Calculated properties

Q: What does BEEF-vdW on rescaled rev-vdW-DF2 geometries give for the Ti(0001) slab with a single Si-for-Ti substitution at 4.5 Å depth (remark: the same calculation in rev-vdW-DF2 missed its lab check on pure metals; magnetic, but relaxed without spin)?
A: The substitution energy (Si taken from solid Si, Ti returned to solid Ti) is -1.63 eV.

Task: estimate the BEEF-vdW on rescaled rev-vdW-DF2 geometries result for S substituting for one Ta atom at a depth of 4.2 Å in Si-terminated TaSi2(10-12) (S does not stay on-site when relaxed) (remark: the same calculation in rev-vdW-DF2 missed its lab check on pure metals).
Answer: substitution energy (S taken from gaseous H2S minus H2, Ta returned to solid Ta) 4.29 eV

Q: What does BEEF-vdW on rescaled rev-vdW-DF2 geometries give for the Al(111) slab with a single Mg-for-Al substitution at 4.7 Å depth (remark: the same calculation in rev-vdW-DF2 missed its lab check on pure metals)?
A: The substitution energy (Mg taken from solid Mg, Al returned to solid Al) is 0.15 eV.

Q: What does r²SCAN+rVV10 on rescaled rev-vdW-DF2 geometries give for I in place of one Al atom 5.4 Å below the Al-terminated Al3Ti(110) surface (remark: the same calculation in rev-vdW-DF2 missed its lab check on pure metals)?
A: The substitution energy (I taken from gaseous HI minus ½ H2, Al returned to solid Al) is 2.07 eV.

Task: estimate the BEEF-vdW on rescaled rev-vdW-DF2 geometries result for As-substituted RuAl(110) (one Al replaced in the terminating Al/Ru plane) (remark: the same calculation in rev-vdW-DF2 missed its lab check on pure metals).
Answer: substitution energy (As taken from gaseous AsH3 minus 3/2 H2, Al returned to solid Al) -0.96 eV and segregation energy (from the like site 4.2 Å deep, negative if this site is favored) -0.94 eV

Task: estimate the BEEF-vdW on rescaled rev-vdW-DF2 geometries result for F_Si in δ-Ni2Si(100) (Ni termination, depth 3.5 Å) (lattice parameters b < a < c) (remark: the same calculation in rev-vdW-DF2 missed its lab check on pure metals; the clean slab may be magnetic).
Answer: substitution energy (F taken from gaseous HF minus ½ H2, Si returned to solid Si) 3.84 eV

Q: What does r²SCAN+rVV10 on rescaled rev-vdW-DF2 geometries give for Ge in place of one W atom 1.5 Å below the W(100) surface (remark: the same calculation in rev-vdW-DF2 missed its lab check on pure metals)?
A: The substitution energy (Ge taken from solid Ge, W returned to solid W) is 1.18 eV and the segregation energy (from the like site 4.6 Å deep, negative if this site is favored) is -0.36 eV.

Q: What does rev-vdW-DF2 give for Si-doped stepped Rh(211) (one dopant atom on the Rh site 4.5 Å below the surface) (remark: this method missed its lab check on pure metals)?
A: The substitution energy (Si taken from solid Si, Rh returned to solid Rh) is -1.11 eV.

Q: What does r²SCAN+rVV10 on rescaled rev-vdW-DF2 geometries give for Hf in place of one Si atom 1.4 Å below the Si-terminated NiSi2(111) surface (remark: the same calculation in rev-vdW-DF2 missed its lab check on pure metals)?
A: The substitution energy (Hf taken from solid Hf, Si returned to solid Si) is 0.83 eV and the segregation energy (from the like site 4.6 Å deep, negative if this site is favored) is 0.56 eV.

Q: What does r²SCAN+rVV10 on rescaled rev-vdW-DF2 geometries give for one indium atom incorporated on the aluminum sublattice of NiAl at 4.2 Å below the Al/Ni-terminated (110) face (remark: the same calculation in rev-vdW-DF2 missed its lab check on pure metals)?
A: The substitution energy (In taken from gaseous InH3 minus 3/2 H2, Al returned to solid Al) is -0.48 eV.

Task: estimate the RPBE on rescaled rev-vdW-DF2 geometries result for a substitutional Sc atom in the top layer of Ru(0001) (remark: the same calculation in rev-vdW-DF2 missed its lab check on pure metals).
Answer: substitution energy (Sc taken from solid Sc, Ru returned to solid Ru) -1.54 eV and segregation energy (from the like site 4.2 Å deep, negative if this site is favored) -1.45 eV

Task: estimate the BEEF-vdW on rescaled rev-vdW-DF2 geometries result for one phosphorus atom incorporated on the aluminum sublattice of CoAl at 4.1 Å below the Al/Co-terminated (110) face (remark: the same calculation in rev-vdW-DF2 missed its lab check on pure metals).
Answer: substitution energy (P taken from gaseous PH3 minus 3/2 H2, Al returned to solid Al) 0.44 eV